Q: What does RPBE//rev-vdW-DF2 give for the reaction Mo(N(CH3)2)4(g) + 4 (CH3)2NNH2(g) → Mo(s) + 4 CH3NCH2(g) + 8 HCN(g) + 14 H2(g) (remark: this method missed its lab check, putting depositions too far uphill)?
A: The electronic reaction energy is 12.30 eV, the reaction free energy with each gas at 1 bar (200 °C) is -5.47 eV, the reaction free energy with each gas at 1 bar (300 °C) is -8.40 eV and the reaction free energy with each gas at 1 bar (400 °C) is -11.36 eV.

Task: estimate the r2SCAN+rVV10//rev-vdW-DF2 result for the reaction 2 Rh(acac)(CO)2(g) + 11 AlH3(N(CH3)3)(g) → Rh2Al9(s) + 2 AlH2(acac)(g) + 11 N(CH3)3(g) + 4 CO(g) + 29/2 H2(g) (acac: acetylacetonate) (remark: this method missed its lab check, putting depositions too far uphill).
Answer: electronic reaction energy -5.04 eV, reaction free energy with each gas at 1 bar (200 °C) -16.77 eV, reaction free energy with each gas at 1 bar (300 °C) -19.02 eV and reaction free energy with each gas at 1 bar (400 °C) -21.29 eV